DFT results

crystal; space group; system; functional; remark; result; observed
PbCs2Cl2At2(100); #139; 11.3 Å film; DFT-LDA; -; EA 3.27 eV; -
NiBa3O5; #140; substitutional nitrogen on the oxygen site (next to 6 Ba), 1 in 20; GGA-PBEsol; -; "near-Fermi-level density of states (DOS, window half-width ≈ 0.4 eV) 0.630 states/eV per atom; spin polarization around the Fermi energy -0.45 %; net magnetic moment of the simulation cell (spin only) 11.88 Bohr magnetons; max. atomic spin moment m_s 1.738 Bohr magnetons"; -
SnZrSe4; -; substitutional scandium on the zirconium site in a sheet, 1 in 4; HSE06 hybrid DFT; doubtful; work function φ 6.68 eV; -
Ag3Au2; -; (100)-oriented film, about 10 Å thick; HSEsol; -; calculated bandgap energy 0.00 eV; -
Co4CaAs2(001); #136; 9.0 Å film; HISS; -; "near-Fermi-level density of states (DOS, window half-width ≈ 0.2 eV) 0.058 states/eV per atom; spin polarization around the Fermi energy 99.82 %"; -
Ir7Ti; #225; -; GGA-PBEsol; -; near-Fermi-level density of states (DOS, window half-width ≈ 0.4 eV) 0.755 states/eV per atom; -
Pd4W(001); #87; 5.7 Å film; DFT-LDA; -; work function φ 5.07 eV; -
PdTeI2; -; substitutional sulfur on the iodine site (2-fold site) in a sheet, 12.5% S; TASK; doubtful; work function φ 5.96 eV; -
Hf3S3Se2Te; #146; two-dimensional structure, 2 layers; HLE16; doubtful; EA 6.04 eV; -
AlZn3Sc2; #194; -; MACE-MPA-0 (machine-learned potential); -; frequency of the lowest Γ-point optical mode (negative values denote imaginary frequencies) 76.36 1/cm; -
TiAgCuMgS4; #82; -; HSE06 hybrid DFT; -; formation energy per atom -0.99 eV atom⁻¹; -
AgPd5(010); #65; 5.9 Å film; r2SCAN meta-GGA; -; E_surf 1.71 J/m^2; -
BaSn5Te6; C2/m; -; r2SCAN+SOC; doubtful: it includes the strain energy of another functional's geometry; formation energy per atom -0.52 eV atom⁻¹; -
NaC; Immm; Mg substituting for Na, 1 in 16; WC; doubtful: it includes the strain energy of another functional's geometry; substitution energy 0.89 eV; -
TaW3Mo; Fmm2; -; SOGGA; -; average volume per atom 15.9 Å3/atom; -
Cd3ZnBa4O4S4; #8; -; SevenNet-0+D3(BJ) (machine-learned potential); -; "isotropic aggregate V_S 1.936 km s⁻¹; elastic Debye temperature θ_D 226.1 K"; -
Al8Mn4Y; #139; -; HSE06 hybrid DFT; -; near-Fermi-level density of states (DOS, window half-width ≈ 0.4 eV) 0.316 states/eV per atom; -
Sc2CuGa2; P4/mbm; -; MS1; doubtful: it includes the strain energy of another functional's geometry; formation energy per atom -0.56 eV atom⁻¹; -
CoMnGe; #63; -; r2SCAN meta-GGA; -; total magnetic moment per atom 1.45 μB/atom; CoMnGe (TiNiSi type, Pnma): saturation moment per atom 1.38 μB
ZnHg2Mg2S5; #8; neutral mercury-on-sulfur antisite defect (next to 1 Hg and 3 Mg), 30-atom cell; HSE06 hybrid DFT; -; "calculated widest band gap in the vicinity of the Fermi level 1.327 eV; calculated energy separation between the highest filled and lowest empty states 1.327 eV"; -
Cu5RuTi6(010); #35; 19.6 Å film; r2SCAN meta-GGA; -; "mean NN distance 2.523 angstrom; slab thickness d between the centres of the outermost atoms 17.57 angstrom; shortest nearest-neighbor distance 2.337 angstrom"; -
VMgO3(110); #63; 9.3 Å film; GGA-PBEsol; -; E_surf 1.19 J/m^2; -
BaLaS2F; P4/nmm; (100) surface, 6.3 Å film; r2SCAN+SOC; -; ionization energy 4.23 eV; -
PtSi2(110); #58; 12.3 Å film; HSE12+SOC; doubtful: it includes the strain energy of another functional's geometry; E_surf 1.46 J/m^2; -
Cd3Mg2S4Te; #160; neutral magnesium vacancy defect (next to 1 S and 3 Te), 40-atom cell; rMS-RPBEl; doubtful; "net magnetic moment of the simulation cell (spin only) 0.222 Bohr magnetons; max. atomic spin moment m_s 0.045 Bohr magnetons"; -
CoBaSe2O8; #148; neutral oxygen vacancy defect (4-fold site), 36-atom cell; r2SCAN meta-GGA; -; "net magnetic moment of the simulation cell (spin only) 9 Bohr magnetons; max. atomic spin moment m_s 2.652 Bohr magnetons"; -
Ca2BaP2; #164; -; HSE06 hybrid DFT; -; "a 4.765 angstrom; lattice constant c 7.844 angstrom; mass per unit volume 3.009 g cm⁻³; mean NN distance 2.978 angstrom; shortest nearest-neighbor distance 2.868 angstrom"; -
Cr5V3; #229; -; r2SCAN meta-GGA; -; formation energy per atom 0.09 eV atom⁻¹; -
NiZr4S8(100); #12; 8.4 Å film; HSE06 hybrid DFT; -; near-Fermi-level density of states (DOS, window half-width ≈ 0.2 eV) 0.215 states/eV per atom; -
In4ScN5; #8; substitutional aluminum on the indium site (site 4 of 4), 1 in 12; r2SCAN meta-GGA; -; "calculated widest band gap in the vicinity of the Fermi level 1.017 eV; calculated energy separation between the highest filled and lowest empty states 1.017 eV"; -
Ti4WAl2C3; R3m; neutral W vacancy, 40-atom cell, from the pure elements; r2SCAN meta-GGA; -; energy of formation 2.71 eV; -
V4MoMn5; P4/mmm; (110) surface, 6.0 Å film; GGA-PBEsol; doubtful; work function φ 4.82 eV; -